{"formula": "VSI", "sg": "P21/m", "xc": "r²SCAN+rVV10 fit to orders, Monte Carlo", "remark": "from a model that lacks a coupling along its rows", "ordering temperature from exchange parameters fitted to different magnetic orderings [K]": 297}
{"formula": "KNiO2", "sg": "C2/m", "xc": "r²SCANh", "remark": "the magnetic order is undecided", "magnetic moment [μB per atom]": 0.00}
{"formula": "CuScO3", "sg": "R3c", "xc": "r²SCAN+U", "magnetic moment [μB per atom]": 0.00}
{"formula": "HfGe2N4", "sg": "Pnma", "xc": "DFT-r2SCAN", "E_f [eV/atom]": -0.68}